DFT results

Within r2SCAN+rVV10, the reaction Ga(CH3)3(g) + H* → Ga(CH3)2* + CH4(g) (exchange with a surface group; the two bonds swap partners) at a surface Si atom on H-passivated Si(111) (1.15 nm² simulation cell) is found to have a R(Ga-Si) in the transition-state geometry, new bond of 2.76 angstrom, a R(C-H) in the transition-state geometry, new bond of 1.62 angstrom, a transition-state interatomic distance of the Ga–C bond broken in the reaction of 2.15 angstrom, a transition-state interatomic distance of the Si–H bond broken in the reaction of 1.85 angstrom and a lower bound on ν‡ (imaginary mode, absolute value) of 1098 1/cm.